First-principles data

hybrid DFT (HSE06) run on anatase titanium dioxide (space group I41/amd), Mg_{Ti} center, charge -1, spin 1/2, about C2v symmetry, nucleus: Ti with 6 O at 1.84 to 2.07 Å, 2.07 Å from the atom with the most spin, mean of 2 alike (remark: this charge is never the stable one) finished: ⁴⁷Ti hyperfine matrix eigenvalue with the smallest absolute value = 2.97 MHz, principal value of A(⁴⁷Ti) with the second-largest magnitude = 3.48 MHz, ⁴⁷Ti hyperfine matrix eigenvalue with the largest absolute value = 3.60 MHz, core-polarization contribution to the ⁴⁷Ti isotropic hyperfine coupling = -1.17 MHz